- amorphous SiO2 layer between (110)-oriented molybdenum electrodes with an additional 1.8 oxygen atoms per square nanometre, added Ti atom (bonded to 3 O at 1.88 to 2.04 Å and 2 Mo at 2.59 to 3.51 Å; 2.5 Å into the amorphous SiO2 from the electrode's outer plane) at Ti on Si's site (2.5 Å into the amorphous SiO2 from the electrode's outer plane) in a stack: PBEsol ΔSCF on r2SCAN geometries (remark: atoms' shifts narrowly missed their lab check; one small model of the interface; the stack has a lower, rebuilt form; includes a wider rearrangement of the stack; a final state screened by an electron from the metal, up to 1 eV under the poorly screened one; the oxide's binding energies are probably too high) Ti 2p3/2 CEBE (zero at E_F, scale calibrated to one measured line) 455.72 eV
- wurtzite AlN (space group P63mc), Ge on Al's site next to Y on Al's site, charge 0, spin 1/2, about C1 symmetry, nucleus: Ge with 4 N at 1.91 to 1.96 Å, part of the defect and with the most spin: PBEsol on HSE06 geometries (remark: this charge is never the stable one) Voronoi spin population of the atom 0.245 electrons
- HfZrO4 (space group Pc), Si on Hf's site next to Ta on Hf's site, polar orthorhombic phase, Hf and Zr in alternate (001) planes, charge +1: r2SCAN (remark: such values missed their lab check) O 1s BE(defective) − BE(pristine), initial state only, single atom, higher-valued of 2 kinds of site at 2.9 Å from the defect centre 0.64 eV, initial-state O 1s core-level binding-energy shift relative to the perfect crystal (single atom 3.2 Å from the defect center, lower value of the 2 inequivalent sites at that distance) 0.25 eV, O 1s BE(defective) − BE(pristine), initial state only, single atom, higher-valued of 2 kinds of site at 3.2 Å from the defect centre 0.40 eV, initial-state O 1s core-level shift ΔE_B with respect to the perfect crystal for the atom at 3.4 Å from the defect centre 0.01 eV, initial-state O 1s core-level shift ΔE_B with respect to the perfect crystal for the atom at 3.7 Å from the defect centre 0.59 eV, initial-state O 1s core-level shift ΔE_B with respect to the perfect crystal for the atom at 3.9 Å from the defect centre 0.53 eV
- monoclinic HfO2 (space group P21/c), Sc on Hf's site next to Si on Hf's site, charge 0, spin 1/2, about C1 symmetry, nucleus: O with 1 O at 2.10 Å and 3 Hf at 2.10 to 2.16 Å, 2.1 Å from the atom with the most spin: HSE06 (remark: a lower, rearranged state exists) site-projected net spin of p character (PAW sphere) 0.391 electrons
- amorphous Ga-Zn oxide (Ga:Zn = 2:1), O atom (bonded to 2 Ga and 1 Zn; 2.68 Å from the defect) at an O vacancy holding one H (charge -1; as H on metal; the missing O was bonded to 2 Ga and 1 Zn; nearest metals Ga at 1.6 Å, Zn at 1.8 Å, Ga at 3.1 Å, Zn at 3.4 Å and Ga at 3.5 Å): HSE06 on r2SCAN geometries (remark: such values missed their lab check; a learned potential made the glass; metals trap two of the electrons) C_Q(¹⁷O) 4.06 MHz
- InGaZnO4 (amorphous, surface OH: 6.9 nm⁻²), band of the symmetric Al-C stretch of CH3 bonded to Al (mixed with the rock of CH3 bonded to Al; one mode per cell) at the reacting site after the step O-H* + AlMe3 → O-AlMe2* + CH4, cell covering 1.2 square nanometres: PBEsol (remark: such values missed their lab check in r2SCAN+rVV10; one small patch, and a learned potential made the glass; the product may have lower forms) harmonic frequency ω 573 cm⁻¹
- Si(110), with one F on each top Si atom, etch step (*Si)SiF3 + H2O(g) → *SiH + SiF3(OH)(g) (H2O breaking the last Si-Si back bond; once the site has reacted with 2 F2), 1.25 nm² cell: HSE06-D3(BJ)//r2SCAN+rVV10 (remark: r2SCAN+rVV10 missed its lab check on barriers) E_act (adsorbed reactants → TS) 0.86 eV, transition-state energy minus the sum of the isolated reactant energies 0.67 eV
- S adatom on W(211): transition-state theory on r2SCAN+rVV10 with PBEsol's prefactor (remark: this method missed its lab check on barriers; the program warned about an electronic state; the slab's magnetism may be an artefact) hopping rate per path in the easiest direction at 25 °C 6e+07 s⁻¹, hopping rate per path in the easiest direction at 100 °C 6.1e+08 s⁻¹, hopping rate per path in the easiest direction at 250 °C 8.7e+09 s⁻¹, hopping rate per path in the easiest direction at 400 °C 3.8e+10 s⁻¹
- vacancy of In beside an adatom of H in free-standing monolayer InSe: dielectric-dependent range-separated hybrid r2SCAN most stable charge state for E_F at midgap 0.00 e, q_max (stable charge states) 2 e, smallest stable q (signed) -2 e
- Sc,H-codoped polar orthorhombic Hf0.5Zr0.5O2 (Pca2₁) with Sc on 6.25% of cation sites and H on 3.12% of anion sites, zero stress, one Hf15Zr15Sc2O62H2 SQS supercell, coherent switching path through the t-phase: r2SCAN+rVV10 mean displacement of the anion sublattice relative to the cation sublattice 0.565 Å, path-averaged Z* per anion -1.89 e
- zircon-type ZrSiO4, La_Zr defect, spin state with total moment 1 μB for defect charge 0 and 0 μB for defect charge -1: HSE06 (remark: depends on the cell's size) (−1/0) thermodynamic transition level above the valence band edge 0.50 eV, (−1/0) thermodynamic transition level below the conduction band edge 5.96 eV
- amorphous 1:3:6 indium-gallium-zinc oxide, O atom (bonded to 1 In, 1 Ga and 2 Zn at 1.97 to 2.16 Å), undefected host, quenched structure no. 5: r2SCAN (remark: such values missed their lab check; a learned potential made the glass) C_Q(¹⁷O) 4.17 MHz, electric-field-gradient (EFG) asymmetry η 0.44
- fourth transition state in the aqueous cleavage of the Ge-Ge bond of Ge(OH)3-GeH3 (a cluster model of germanium) by water (helped by H3PO4), 3 further explicit waters, etchant at 1 mol/L, associative path; at this point: Ge-Ge breaks and H transfer: ωB97M-V/SMD//B3LYP-D4 Ge–Ge(leaving group) Wiberg bond index 0.09, IAO charge on the central Ge atom 1.76 e, net atomic charge of the leaving Ge from IAO population analysis -0.39 e
- intermediate of the gas-phase oxidative addition Rh(MeCp) + GeH4 → RhH(GeH3)(MeCp), multiplicity = 3, bonds present: both old and new: PBE0-D3(BJ)//ωB97X-D3(BJ) (remark: not checked against measurements) relative enthalpy ΔH at 298 K (isolated reactants taken as zero) -123.8 kJ/mol
- RuCl2(CO)3 adsorbed on Ru(0001) precovered with 10.1 O per nm², 1.59 nm² cell: rev-vdW-DF2 minimum adsorbate–surface Cl–Ru distance 2.44 Å, r_max(Ru–C), adsorbate-internal bonds 1.92 Å, r_max(C–O), adsorbate-internal bonds 1.15 Å, r_max(Ru–Cl), adsorbate-internal bonds 2.52 Å
- CdTe (space group F-43m), in compression along [100], other stresses relaxed: r2SCAN d(Cd–Te) of the most stretched bond at compressive strain ε_c = 10% 2.830 Å, d(Cd–Te) of the most stretched bond at compressive strain ε_c = 12% 2.830 Å, d(Cd–Te) of the most stretched bond at compressive strain ε_c = 14% 2.832 Å, d(Cd–Te) of the most stretched bond at compressive strain ε_c = 16% 2.833 Å, d(Cd–Te) of the most stretched bond at compressive strain ε_c = 18% 2.835 Å, d(Cd–Te) of the most stretched bond at compressive strain ε_c = 20% 2.838 Å